Simulation summary

r2SCAN+rVV10 gives SrTiO3(100) on WN(10-10) (remark: carriers leaked into the film; an idealized interface; this method failed its lab check) a reciprocal of the frozen-ion interface capacitance per unit area of 2.1 m²/F and an interface contribution to EOT (frozen ions) of 0.7 Å.
r2SCAN+rVV10 predicts that AlN(10-10) on hexagonal Co(10-11) (remark: an idealized interface; this method failed its lab check) has a reciprocal of the frozen-ion interface capacitance per unit area of -1.4 m²/F and an interface contribution to EOT (frozen ions) of -0.5 Å.
r2SCAN+rVV10 predicts that CaF2(110) on Nb(110) (remark: an idealized interface; this method failed its lab check) has a reciprocal of the frozen-ion interface capacitance per unit area of -0.1 m²/F and an interface contribution to EOT (frozen ions) of 0.0 Å.
r2SCAN+rVV10 gives LaOBr(001) on Ag(100) (remark: carriers leaked into the film; an idealized interface; this method failed its lab check) a reciprocal of the frozen-ion interface capacitance per unit area of 0.8 m²/F and an interface contribution to EOT (frozen ions) of 0.3 Å.
r2SCAN+rVV10 gives AlN(10-10) on body-centered cubic W(100) (remark: an idealized interface; this method failed its lab check) a reciprocal of the frozen-ion interface capacitance per unit area of -1.9 m²/F and an interface contribution to EOT (frozen ions) of -0.7 Å.
r2SCAN+rVV10 gives Pnma SrHfO3(010) on P-6m2 WC(10-10) (remark: an idealized interface; this method failed its lab check) a reciprocal of the frozen-ion interface capacitance per unit area of -0.8 m²/F and an interface contribution to EOT (frozen ions) of -0.3 Å.
r2SCAN+rVV10 predicts that triclinic HfZrO4(110) on Ir(111) (remark: an idealized interface; this method failed its lab check) has a reciprocal of the frozen-ion interface capacitance per unit area of -0.5 m²/F and an interface contribution to EOT (frozen ions) of -0.2 Å.
r2SCAN+rVV10 gives R-3c AlF3(10-14) on Fm-3m Pt(110) (remark: an idealized interface; this method failed its lab check) a reciprocal of the frozen-ion interface capacitance per unit area of 0.7 m²/F and an interface contribution to EOT (frozen ions) of 0.2 Å.
r2SCAN+rVV10 predicts that MgAl2O4(100) on Pt(100) (remark: an idealized interface; this method failed its lab check) has a reciprocal of the frozen-ion interface capacitance per unit area of 1.5 m²/F and an interface contribution to EOT (frozen ions) of 0.5 Å.
r2SCAN+rVV10 predicts that I41/amd HfSiO4(110) on P42/mnm RuO2(100) (remark: an idealized interface; this method failed its lab check) has a reciprocal of the frozen-ion interface capacitance per unit area of -0.2 m²/F and an interface contribution to EOT (frozen ions) of -0.1 Å.
r2SCAN+rVV10 gives Fd-3m La2Hf2O7(110) on Fm-3m Ag(111) (remark: an idealized interface; this method failed its lab check) a reciprocal of the frozen-ion interface capacitance per unit area of 6.1 m²/F and an interface contribution to EOT (frozen ions) of 2.1 Å.